{"formula": "BaN", "sg": "C2/m", "xc": "r2SCAN+rVV10", "mean Bader basin volume (Ba) [Å³]": 29.7, "mean Bader basin volume (N) [Å³]": 18.2}
{"formula": "NpPtSrO6", "sg": "P-31c", "xc": "r²SCAN", "magnetisation [T]": 0.086}
{"formula": "GaNi2Mg3", "sg": "Fd-3m", "xc": "r²SCAN", "interband ε2 (3 eV)": 15, "interband ε2 (5 eV)": 4.1}
{"formula": "famatinite-type Cu3AsSe4", "xc": "r²SCAN", "bulk modulus [GPa]": 69}
{"formula": "Zn2Au3Ta", "sg": "P4/mmm", "xc": "r²SCAN", "wavelength (dip in reflectance) [nm]": 440, "reflectance (dip in reflectance) [%]": 46}
{"formula": "InCa2LiGe2", "sg": "Pnma", "xc": "r²SCAN", "formation energy [eV per atom]": -0.7}
{"formula": "In2AcLaSe4", "sg": "P2/m", "xc": "r2SCAN+rVV10", "energy above hull [meV/atom]": 129, "cohesive energy [eV/atom]": 4.54, "density [g/cm³]": 5.84, "formation energy with spin-orbit coupling [eV/atom]": -1.517}
{"formula": "ZnCuSi4O10", "sg": "P4/ncc", "xc": "r²SCAN", "electron effective mass [electron masses]": 32.00}